Computed values

orthorhombic antipolar HfO2 (space group No. 61, Pbca) containing silicon on 6.25% and titanium on 6.25% of its cation sites (zero stress, one Hf28Si2Ti2O64 special quasirandom structure (SQS)) was studied in r²SCAN+rVV10, where its effective number of nearest neighbors of O equals 3.1 and its mean bond length around O equals 2.075 Å.
Within r²SCAN+rVV10, Pca2₁ Hf0.5Zr0.5O2 with 3.12% Ba on cation sites, compensated by vacancies on 1.56% of O sites (epitaxially strained to the (001) plane of the polar phase at +3% biaxial strain, in its own lowest-energy orientation, single Zr16Hf15BaO63 SQS) is found to have an effective number of nearest neighbors of O of 3.2 and a mean bond length around O of 2.142 Å.